formula	space group	case	functional	calculated band-gap energy [eV]
triclinic CdSn₂ZnTe₄	P1̄, triclinic	-	vdW-DF2	0.00
MnCo5Zn2	I4/mmm	(100) surface, 8.0 Å film	hybrid DFT (HSE06)	0.00